compound  symmetry  case  theory  remark  result  experimental value
L12 Ag₃In  -  -0.5% biaxial strain in the (001) plane  DFT-PBEsol  -  mean distance to the nearest neighbour 2.913 Å; shortest distance from In to its first shell of neighbours 2.913 Å  -
4H-Ag  P6₃/mmc  at 7.5 GPa  DFT (LDA)  -  density of states within about 0.2 eV of the Fermi level 0.260 states/eV per atom; mean Fermi velocity 13.87 10⁵ m/s  -
ZnCdO2  P4/mmm  -  DFT (LDA)  doubtful: the cell and its end members may not have kept one structure  energy of mixing from CdO and ZnO in the Fm-3m structure 125.0 meV/atom  -
2H-AlP  -  -  PET-OMAD-S (machine-learned potential)  without LO-TO splitting  highest zone-center phonon frequency 432 cm⁻¹  -
TiAgRu₂  I4̄m2  -  PET-OMat-S (machine-learned potential)  -  elastic constant C44 95.11 GPa; Poisson's ratio (Hill average) 0.357  -
GaAl₃Sb₂As₂  P4̄m2  -  DFT-PBEsol  -  mean electron effective mass 0.08 electron masses  -
L12 ScGa3  Pm-3m  -2.25% biaxial strain in the (111) plane  DFT-PBEsol  doubtful  mean Fermi velocity 6.083 10⁵ m/s  -
galena (PbS)  Fm-3m  +3% biaxial strain in the (111) plane, other dimensions held  DFT-PBEsol  doubtful: the gap is so narrow that the bands may be inverted  mean electron effective mass 0.15 electron masses  unstrained PbS (halite, Fm-3m): electron mass = 0.16 m_e